[PET-OMat-S (machine-learned potential)] ordered Ba1.5Sr0.5WO3F4 in P1 (remark: without LO-TO splitting): highest-frequency Γ mode without LO–TO splitting = 911 cm-1
[MACE-MPA-0 (machine-learned potential)] Sr2RhCdN in P4/mmm (remark: without LO-TO splitting): highest-frequency Γ mode without LO–TO splitting = 475 cm-1
[SevenNet-0 (machine-learned potential)] ordered La2Ni3RhSi0.5Ge3.5 in I-42m (remark: without LO-TO splitting): highest-frequency Γ mode without LO–TO splitting = 296 cm-1
[HSE06+D3(BJ)] CH4As2Te in P21/c (remark: without LO-TO splitting): highest-frequency Γ mode without LO–TO splitting = 2212 cm-1
[MACE-MPA-0 (machine-learned potential)] VTi2Si2C5 in P3m1 (remark: without LO-TO splitting): highest-frequency Γ mode without LO–TO splitting = 708 cm-1
[PET-MAD-S 1.6 (machine-learned potential)] ZrTiIr in Imma (remark: without LO-TO splitting): highest-frequency Γ mode without LO–TO splitting = 310 cm-1
[MACE-MPA-0 (machine-learned potential)] ordered Cs0.25Li0.75TaSe3 in Im-3 (remark: without LO-TO splitting): highest-frequency Γ mode without LO–TO splitting = 230 cm-1
[PET-OMat-S (machine-learned potential)] Sn2Pb2HgS5 in Cm (remark: without LO-TO splitting): highest-frequency Γ mode without LO–TO splitting = 223 cm-1